According to transition-state theory on HSE06-D3(BJ)//r2SCAN+rVV10, the reaction O-[C4H12NSi]* + MoOCl4 → O-MoCl4(O[C4H12NSi])* at a full inhibitor layer of bis(dimethylamino)dimethylsilane (bound by SiMe2(NMe2)2 + H* → SiC4H12N* + C2H7N; 1.8 per nm²) on OH-terminated amorphous Al2O3 (7.2 OH nm⁻²) (1.11 nm² surface unit cell, gas-phase pressure of 10 Pa) (remark: not checked against measurements; from a constrained structure, not a true saddle; its electronic state is in doubt; one patch of a glass that a learned potential made; the product can fall back, so it assumes a further step that takes 1 s; the slab has a lower form; with estimated vibrations) has a log10 of the net rate per site in s⁻¹, ignoring competing reactions (250 °C) of -10.0, a log10 of the net rate per site in s⁻¹, ignoring competing reactions (400 °C) of -8.0 and a log10 of the net rate per site in s⁻¹, ignoring competing reactions (550 °C) of -8.3.

At the rev-vdW-DF2 level, SiHI* → SiI* + H* on Mo(321) (remark: this method missed its lab check) shows an activation barrier from the adsorbed reactant of 0.02 eV.

According to HSE06, Al on Ga's site next to a vacancy of Zn in InGaZnO4 (P2/m) (Ga and Zn ordered in rows, charge -1, spin 1/2, about C1 symmetry, nucleus: Zn with 4 O at 1.97 to 1.99 Å, 1.99 Å from the atom with the most spin) (remark: this charge is never the stable one) has a quadrupole coupling eQVzz/h of ⁶⁷Zn of 10.6 MHz, a field-gradient asymmetry η of 0.23, a net spin on the atom (in its Voronoi cell) of 0.001 electrons, a net s spin on the atom (in its PAW sphere) of -0.004 electrons, a net p spin on the atom (in its PAW sphere) of -0.006 electrons and a net d spin on the atom (in its PAW sphere) of 0.010 electrons.

At the rev-vdW-DF2//r2SCAN+rVV10 level, the reaction Br(g) → Br(surface) on Cu(111) slab, initially bare, with Br surface coverage of 1.5 atoms per square nanometre (0.66 nm² surface cell) (remark: r2SCAN+rVV10 missed its lab check) shows a mean reaction energy (from zero up to this coverage) of -3.04 eV.

According to LC-ωPBE-D3(BJ)/SMD//B3LYP-D4, the solution-phase reaction Si(OH)2(NH2)2 + H3PO4 → NH3 + Si(OH)2(NH2)(OP(O)(OH)2) with water as the solvent (non-ionized species at 1 mol·L⁻¹ in pure water, solvent not modeled explicitly) (remark: checked against only a few measurements) has a Gibbs energy of reaction at 25 °C of -55.1 kJ/mol.

According to r2SCAN+rVV10, wurtzite-structure AlN containing 8.33 at.% magnesium and 4.17 at.% tantalum relative to total cations (fully relaxed Al42Mg4Ta2N48 supercell, one special quasi-random structure) (remark: not checked against measurements) has a lattice constant a of 3.141 Å and a lattice constant c of 4.999 Å.

At the scalar-relativistic PBE0 level, an isolated pair of neutral C and In atoms (lowest electronic state found, head-on collision, by centre-of-mass energy) (remark: not checked against measurements) shows a distance of closest approach (at 1000 eV) of 0.4215 Å and a distance of closest approach (at 3000 eV) of 0.2694 Å.

According to transition-state theory with Eckart tunneling on PW6B95-D3(BJ)//ωB97X-D3(BJ), the insertion channel of the gas-phase SiCl2 + TiCl4 reaction leading to Ti(SiCl3)Cl3 (remark: the same calculation in ωB97M-V missed its lab check on rates; a lower saddle may exist; overstated, as the saddle lies below the reactants; may be far slower at low pressure) has a log10 of the rate constant in cm³ molecule⁻¹ s⁻¹ (100 °C, high-pressure limit) of -12.6, a log10 of the rate constant in cm³ molecule⁻¹ s⁻¹ (200 °C, high-pressure limit) of -13.0, a log10 of the rate constant in cm³ molecule⁻¹ s⁻¹ (300 °C, high-pressure limit) of -13.2 and a log10 of the rate constant in cm³ molecule⁻¹ s⁻¹ (400 °C, high-pressure limit) of -13.3.

According to r2SCAN+rVV10, the reaction O-H* + Ru(tmm)(CO)3 → O-Ru(CO)3(tmm·H)* (Ru(tmm)(CO)3 = tricarbonyl(trimethylenemethane)ruthenium) at a full inhibitor layer of aniline (bound by aniline → C6H6N* + H*; 1.4 per nm²), less one molecule per cell, on dehydrated amorphous SiO2 with 1.4 free OH groups per nm² and strained, exposed Si atoms (1.45 nm² supercell) (remark: one patch of a glass that a learned potential made; the slab has a lower form) has a Bader charge of the reacting O atom at the transition state of -1.48 e, a Bader charge of the reacting H atom at the transition state of 0.60 e, a Bader charge of the reacting Ru atom at the transition state of 0.94 e and a Bader charge of the reacting C atom at the transition state of -0.18 e.

According to one-shot HSE06 on r2SCAN+rVV10 orbitals and geometries, free-standing wz-GaN(11-20) (bulk space group P6_3mc, thickness of 10 cation layers) (biaxially strained by +2%, no adsorbates) (remark: not checked against measurements) has a surface energy (mean of both faces, relative to the equally strained crystal) of 1.75 J/m2, an energy relative to the bulk wurtzite (P63mc) phase without strain of 350.5 meV per cation and an energy of the equally strained crystal that it was cut from relative to the bulk wurtzite (P63mc) phase without strain of 25.0 meV per cation.

At the LAK + Boltzmann transport with a constant relaxation time level, tetragonal lanthanum iridium silicide LaIr2Si2 (I4/mmm) (cell and coordinates from the r²SCAN meta-GGA) (remark: the same calculation in r2SCAN missed its lab check on Hall coefficients for a constant mean free path; so anisotropic that a polycrystal's value can lie far from the mean) shows an ordinary weak-field Hall coefficient at 295 K (negative if electron-like) (field along a) of 4.71 ×10⁻¹⁰ m³/C, an ordinary weak-field Hall coefficient at 295 K (negative if electron-like) (field along c) of 3.37 ×10⁻¹⁰ m³/C and an ordinary weak-field Hall coefficient at 295 K (negative if electron-like) (averaged over directions) of 4.26 ×10⁻¹⁰ m³/C.

At the r2SCAN+rVV10 level, the etch step (*Si)3Si(OH) + HCl(g) → (*Si)3SiCl + H2O(g) (HCl replacing OH) on OH-functionalized silicon (111) with a single Si-OH bond at each outermost atom (1.15 nm² surface cell) (remark: the saddle covers only a later part of the step; so low a frequency is only rough) shows a lower bound on the transition state's imaginary frequency of 113 cm-1.